Simulation summary

At the DFT (LDA) level, Pb4Hf3ZrS12 in Pm shows a conduction-band effective mass of 0.67 m0.
At the DFT (LDA) level, a sheet of WMoS2Te2 in Cm (1 layer) shows a conduction-band effective mass of 0.45 m0.
According to DFT-PBE, GeHf4O16SiSnTi in Pmmm, #47 (remark: doubtful) has a conduction-band effective mass of 1.16 m0.
At the DFT (LDA) level, a nanosheet of Al2SSe in P6_3mc, #186 (3-layer) shows a conduction-band effective mass of 0.47 m0.
At the PBEsol+D3(BJ) level, Bi2S2Se in Pm, #6 shows a conduction-band effective mass of 0.18 m0.
According to rev-vdW-DF2, a nanosheet of Ge2Sb4Se3Te5 in Cm, #8 (1L) has a conduction-band effective mass of 0.11 m0.
According to PBEsol+D3, a nanosheet of alpha-magnesium chloride (3-layer) has a conduction-band effective mass of 1.04 m0.
At the revTPSS level, Cs2Se3 in Cmc2_1, #36 shows a conduction-band effective mass of 0.54 m0.
At the DFT-r2SCAN level, YNbO4 (yttrium niobate) in P2/c, #13 shows a conduction-band effective mass of 1.99 m0.
At the DFT-PBEsol level, AlAs2Ga2P in Imm2, #44 (remark: doubtful) shows a conduction-band effective mass of 0.08 m0.
According to DFT-PBEsol, AlGa2In3N6 in Cm, #8 has a conduction-band effective mass of 0.10 m0.
At the rev-vdW-DF2 level, Mo4S3Te5 in Pm, #6 shows a conduction-band effective mass of 0.59 m0.
According to optB88-vdW, BiSeTeTl in R3m, #160 (remark: doubtful: the gap is so narrow that the bands may be inverted) has a conduction-band effective mass of 0.10 m0.
At the RPBE level, As3Ca2Cs4Rb in I4/mmm, #139 shows a conduction-band effective mass of 0.21 m0.
According to DFT-PBE, As3Ga4In2P3 in Cm, #8 has a conduction-band effective mass of 0.04 m0.
According to DFT-r2SCAN, CaMgCr4O8 in F-43m (remark: not the ground state) has a conduction-band effective mass of 1.03 m0.